First-principles data

formula, symmetry, case, method, result
HfSnPtSe6, R3, -, r2SCAN+D3(BJ), lowest optical phonon at the zone centre (negative if imaginary) 23.62 cm⁻¹
La2Zn4AlGa3, C222, -, PET-OMat-S (machine-learned potential), lowest optical phonon at the zone centre (negative if imaginary) 61.77 cm⁻¹
IrIn6, P4/mmm, "biaxial ε_∥ = -3%, (110) plane", r2SCAN, lowest optical phonon at the zone centre (negative if imaginary) 24.63 cm⁻¹
rock-salt InAs, -, "biaxial ε_∥ = -2%, (001) plane", HISS, lowest optical phonon at the zone centre (negative if imaginary) 59.90 cm⁻¹
TlGaSSe, P63mc, -, rVV10, lowest optical phonon at the zone centre (negative if imaginary) 15.89 cm⁻¹
SnMoS2Se2, P-6m2, using the TiMoS2Se2 cell parameters, r2SCAN+rVV10, lowest optical phonon at the zone centre (negative if imaginary) 32.81 cm⁻¹
MnFe2, Cmcm, "biaxial ε_∥ = -2.4%, (100) plane", PBEsol, lowest optical phonon at the zone centre (negative if imaginary) 179.6 cm⁻¹
LaZrPd2Sb2, P-3m1, -, PBEsol, lowest optical phonon at the zone centre (negative if imaginary) 52.65 cm⁻¹; resistivity from phonons at 300 K (in the basal plane) 96.35 μΩ cm; resistivity from phonons at 300 K (along c) 99.01 μΩ cm; electron-phonon coupling constant λ 0.522; electrons' mean free path at 300 K 2.690 nm